Compound  Symmetry  Functional  Remark  Result
film of WSi$_{2}$(101) on CuAl(11$\bar{2}$)  -  r2SCAN+rVV10  -  work of separation 2.76 J/m2; shortest film–substrate distance 2.30 angstrom; ΔΦ (WSi$_{2}$ relative to CuAl) 0.746 eV
film of AgSbF$_{6}$(110) on GaAs(110)  -  r2SCAN+rVV10  -  work of separation 0.416 J/m2; shortest film–substrate distance 2.13 angstrom; interface dipole 1.11 eV
Au in the Cu matrix  -  DFT-r2SCAN  -  SFE slope dγ_SF/dc -0.732 mJ/m² per at.%; SF energy of the undoped metal 51.1 mJ/m²; volume change per dissolved impurity atom 7.04 Å3
Tl(10$\bar{1}$1) deposited on hexagonal Si$_{3}$N$_{4}$(10$\bar{1}$0)  -  r2SCAN+rVV10 with HSE06 band edges  this method failed a lab check: a barrier's change between two metals on one substrate  n-type Schottky barrier 4.21 eV; p-type Schottky barrier 1.58 eV
film of SrMg$_{2}$As$_{2}$(0001) on ScAl$_{3}$N$_{4}$(010) [wurtzite (11-20)]  -  r2SCAN+rVV10  -  work of separation 1.58 J/m2; shortest film–substrate distance 1.99 angstrom; interface dipole -0.241 eV
Cd2Sn2As3N  C2  DFT-r2SCAN  -  E$_{f}$ -0.05 eV per atom
film of LaRh$_{2}$(110) on InGaSb$_{2}$(100) [zincblende (110)], fit 2  -  r2SCAN+rVV10  -  shortest film–substrate distance 2.58 angstrom; interface dipole -0.766 eV
R-3c LaAlO3(11-20) on I-42d CuGaS2(110)  -  r2SCAN+rVV10 with HSE06 band edges  -  hole barrier from LaAlO$_{3}$ into CuGaS$_{2}$ -2.76 eV; electron barrier from CuGaS$_{2}$ into LaAlO$_{3}$ 0.302 eV
film of La$_{3}$TaO$_{7}$(110) on Ge(111)  -  r2SCAN+rVV10  -  work of separation 1.14 J/m2; shortest film–substrate distance 1.81 angstrom; interface dipole -1.49 eV
Ba0.5Ca0.5ZrO3/PbZrO3 on PbZrO3(001)  -  a dielectric-dependent hybrid+SOC  -  hole barrier from Ba$_{0.5}$Ca$_{0.5}$ZrO$_{3}$ into PbZrO$_{3}$ -1.21 eV; calculated energy gap of Ba$_{0.5}$Ca$_{0.5}$ZrO$_{3}$ 5.55 eV; calculated energy gap of PbZrO$_{3}$ 3.49 eV
I41/amd Sn(110) on P63/mmc VP(10-10)  -  r2SCAN+rVV10  -  work of separation 1.37 J/m2; shortest film–substrate distance 2.53 angstrom; ΔΦ (Sn relative to VP) -0.343 eV
film of rhombohedral LaAlO$_{3}$(01$\bar{1}$2) on TmN(100)  -  r2SCAN+rVV10  -  shortest film–substrate distance 2.19 angstrom
2D heterostructure MoSe$_{2}$/WSe$_{2}$  -  r2SCAN+rVV10  -  adhesion energy 17.4 meV/Å^2; interlayer distance 3.54 angstrom; interface dipole 0.0273 eV
film of GaP(100) on Sr$_{4}$P$_{2}$O(001)  -  r2SCAN+rVV10 with HSE06 band edges  -  hole barrier from GaP into Sr$_{4}$P$_{2}$O 0.273 eV; electron barrier from Sr$_{4}$P$_{2}$O into GaP 0.581 eV
film of PbCl$_{2}$(001) on Te$_{2}$O$_{5}$(100)  -  r2SCAN+rVV10 with HSE06 band edges  -  hole barrier from PbCl$_{2}$ into Te$_{2}$O$_{5}$ 0.105 eV; electron barrier from Te$_{2}$O$_{5}$ into PbCl$_{2}$ 1.03 eV
film of WC(10$\bar{1}$0) on La$_{2}$O$_{2}$Te(103)  -  r2SCAN+rVV10  this method failed a lab check: work of separation  work of separation 1.21 J/m2
film of BaAgSb(10$\bar{1}$0) on GaSb(110)  -  r2SCAN+rVV10 with HSE06 band edges  -  hole barrier from BaAgSb into GaSb 0.509 eV; electron barrier from GaSb into BaAgSb 0.250 eV
film of SiSe$_{2}$(110) on GeSe(100)  -  r2SCAN+rVV10  -  work of separation 0.201 J/m2; shortest film–substrate distance 3.35 angstrom; interface dipole -0.155 eV
F-43m ZnS(110) on Ima2 Ca2Ga2O5(010)  -  r2SCAN+rVV10  -  work of separation 1.28 J/m2; shortest film–substrate distance 1.96 angstrom; interface dipole 0.702 eV
Ag(111) on a matlockite-structured LaOCl(001) substrate  -  r2SCAN+rVV10  -  interfacial distance 2.96 angstrom
film of ZnSe(100) on tetragonal HfO$_{2}$(001)  -  r2SCAN+rVV10 with HSE06 band edges  -  hole barrier from ZnSe into HfO$_{2}$ 3.69 eV; electron barrier from HfO$_{2}$ into ZnSe -0.275 eV
film of CaPtO$_{3}$(110) on Gd$_{2}$O$_{3}$(110)  -  r2SCAN+rVV10  -  work of separation 2.72 J/m2; shortest film–substrate distance 2.02 angstrom; interface dipole 1.38 eV
CdSe(10$\bar{1}$0)/Ru interface  -  r2SCAN with HSE06 band edges  this method failed a lab check: a barrier's change between two contacts on one III–V crystal; this method failed a lab check: a barrier's change between two nitrides or other such compounds on Si or Ge  n-type Schottky barrier -0.218 eV; p-type Schottky barrier 1.63 eV
SrSc$_{2}$Te$_{4}$  Pnma, orthorhombic  DFT-r2SCAN  -  B$_{0}$ 47 GPa